DFT results

PBEsol, with HSE06's band energies gives tetragonal ordered Ge$_{0.75}$Si$_{0.25}$ (space group P$\bar{4}$m2) (carriers: holes, level: full, length: 16, thickness: 5, oxide: 1, gates: 2, supply: 0.7, off: -8) (remark: with a gap too narrow to bar tunnelling) a sub-threshold swing of the p-MOSFET of 69 mV per decade and a p-MOSFET drain-induced barrier lowering of 51 mV/V.